Simulation summary

Q: What does WC give for a free-standing 2D crystal of PtHfS4?
A: The ionization energy is 6.00 eV.

Task: estimate the DFT-LDA result for NbZrHf2O8 [#25] (remark: doubtful).
Answer: density of states within about 0.4 eV of the Fermi level 0.255 states/eV per atom

Task: estimate the DFT (PBEsol) result for ZrHf3N4 [#12] (-1% uniaxial strain along [001]).
Answer: density of states within about 0.2 eV of the Fermi level 0.296 states/eV per atom, energy relative to the unstrained cell 1.335 meV/atom and uniaxial stress, positive in tension -3.771 GPa

Q: What does r2SCAN meta-GGA give for fluorite-type silica [#225]?
A: The energy of formation is -1.71 eV/atom.
Experiment gives SiO2 (phase not stated) a formation enthalpy of -217.7 kcal/mol (298 K, crystalline).